crystal & space group & case & functional & DOS within ~0.4 eV of E$_F$ [states/eV per atom] \\
\hline
Co$_5$RuTa$_2$ & Cmmm, No. 65 & zirconium-for-tantalum substitution, 1 in 8 & HSE06 & 0.366 \\